| crystal | space group | system | method | remark | result |
|---|---|---|---|---|---|
| In<sub>2</sub>TeSe<sub>4</sub> | I4/m, #87 | - | r2SCAN+rVV10 | - | cell volume per atom 28.5 Å³ per atom |
| BaSrLa4O8 | Pmc21 | - | r²SCAN | - | shear modulus of elasticity 42 GPa; modulus of elasticity 106 GPa |
| Sb2SiTe4 | R-3m | interstitial Ag | a hydrogen-like model (on r2SCAN+rVV10's band mass) | a hydrogen-like estimate | defect donor level below the conduction band edge 0.00 eV; depth of the defect's deepest level from the nearer band edge 0.00 eV |
| MgZnSi<sub>2</sub>P<sub>4</sub> (103) surface | I-4, #82 | - | r²SCAN | may be polar | surface energy per unit area 1.04 J m⁻² |